DFT results

Task: estimate the ωB97X-D3(BJ) result for the gas-phase protolysis Pt(NH2)3F3 + NH3 → Pt(NH2)4F2 + HF (remark: spin-contaminated).
Answer: Pt-F distance (reacting bond in the first reactant) 1.95 Å, Pt-F Mayer bond order (reacting bond in the first reactant) 0.66 and Hirshfeld charge on the Pt in the first reactant 0.78 e

Task: estimate the ωB97X-D3(BJ) result for the TS of the ligand exchange PtF₆(g) + BCl₃(g) → PtClF₅(g) + BCl₂F(g) (step 2 of 2 on the triplet surface).
Answer: Pt-F distance (bond that the reaction breaks) 2.55 Å, Pt-F Mayer bond order (bond that the reaction breaks) 0.08, B-Cl distance (bond that the reaction breaks) 4.24 Å, B-Cl Mayer bond order (bond that the reaction breaks) 0.00, Pt-Cl distance (bond that the reaction forms) 3.09 Å and Pt-Cl Mayer bond order (bond that the reaction forms) 0.17